Computed values

## Ti2ZrMoSe8 in C2/m
r²SCAN results
net moment: 0.17 μB/atom

## NdTeCl, (001) film, about 8 Å thick
GGA-PBEsol results
net moment: 1.00 μB/atom

## ZrMnPt2 in No. 119, (100) slab, 3.9 Å thin film
GGA-PBEsol results
net moment: 1.14 μB/atom

## Rh2NiAl in No. 225, (110) slab, 4.2 Å thin film
r²SCAN+SOC results
net moment: 0.55 μB/atom

## CoPtCu in No. 99
r²SCAN results
net moment: 0.70 μB/atom

## Ba2RhNi in No. 160, (11-20) slab, 8.5 Å thin film
GGA-PBEsol results
net moment: 0.03 μB/atom

## Eu2IrPt3 in R-3m
mBEEF results
net moment: 2.31 μB/atom

## CoPt2Ni3 in P-3m1, (10-10) surface, 9.1 Å film
HSE12s results
remark: doubtful: the run may have ended in a false, metastable or unconverged electronic or spin state
net moment: 0.99 μB/atom